Simulation summary

Formula & Symmetry & System & Method & Remark & Result \\
\hline
IrNiO$_4$ & Cmmm & - & r2SCAN+U & - & volume per atom 10.4 Å3/atom \\
Cu2ZnSiS4 & Pc & Zn vacancy & r2SCAN with HSE06 band edges & further charges may be stable & number of unpaired spins in charge state -1 1; number of unpaired spins in charge state -2 0.00 \\